Task: estimate the transition-state theory on optB88-vdW//r²SCAN+rVV10 result for the reaction O-H* + SiMe2Cl2 → O-SiMe2Cl* + HCl (SiMe2Cl2 = dichlorodimethylsilane) on amorphous SiO2 with 4.1 OH per nm² (1.45 nm² cell, gas at 10 Pa) (remark: r2SCAN+rVV10 missed its lab check on sticking probabilities; one patch of a glass that a learned potential made; the adsorbed and transition states count from slightly different forms of the surface; the reference surface relaxed to a lower form; the slab has a lower form).
Answer: Arrhenius activation energy for reaction from the adsorbed state (250 °C) 1.12 eV and log10 k_fwd (k_fwd in s⁻¹, adsorbed reactant) at 250 °C 0.4

Task: estimate the PBE0-D3(BJ) result for gaseous SnMe3(nPr).
Answer: dipole moment 0.27 D, HOMO level -7.17 eV, calculated HOMO/LUMO gap, ΔE_H-L 6.85 eV, E_ZPVE 528.1 kJ mol⁻¹, entropy at 298 K and standard pressure 476 J/(mol K) and harmonic frequency of the strongest IR band 777 cm⁻¹

Task: estimate the r²SCAN result for polar orthorhombic (Pca21) ZrO2 with uncompensated vacancies on 6.25% of the O sites (stress-free, Zr32O60 cell) (remark: not checked against measurements).
Answer: a-axis length 5.280 angstrom, b-axis lattice parameter 5.077 angstrom and c 5.058 angstrom

Q: What does HSE06 give for the Se_Si–Se_Si center in c-Si (spin magnetic moments of 1 and 0 μB in charge states +1 and 0, respectively) (remark: depends on the cell's size)?
A: The ΔQ (+1/0) is 0.48 amu^½ Å and the largest atom displacement on changing charge state, +1/0 is 0.02 angstrom.

Q: What does ωB97M-V//ωB97X-D3(BJ) give for the gas-phase dissociation Ga(O2CH)3⁺ (rearranged) → Ga(O2CH)2⁺ + O2CH (remark: not checked against measurements)?
A: The dissociation energy D_0 is 1.46 eV.

Task: estimate the a collision-limit estimate on ωB97M(2)//PBE0-D3(BJ) result for the gas-phase reaction Ni(allyl)2 → Ni(allyl) + allyl (remark: not checked against measurements; far from the other functionals).
Answer: log10 of the upper limit to the high-pressure-limit rate constant (s⁻¹) at 200 °C -25.7, log10 of the upper limit to the high-pressure-limit rate constant (s⁻¹) at 300 °C -17.7 and log10 of the upper limit to the high-pressure-limit rate constant (s⁻¹) at 400 °C -12.1

Task: estimate the r²SCAN result for the SISF on (111) in cubic Cu3Au in Pm-3m, No. 221 (R = 1/3[-1-12]) (remark: this method missed its lab check).
Answer: fault energy per unit area 57.5 mJ/m²

Task: estimate the r²SCAN+rVV10 result for a surface Cu atom (bonded to 9 Cu, and to S of the adsorbate; level with the adsorbate-free surface's top heavy atom; one of 2 alike) beside reacted SOCl2 (split into OS (on Cu) and 2 × Cl (on Cu)) on bare Cu(111) (coverage 1.14 per nm²) (remark: other products may be lower).
Answer: length of the shortest copper–copper bond 2.47 angstrom, largest bond length d(Cu–Cu) 2.66 angstrom and Cu–S bond length to the adsorbate 2.23 angstrom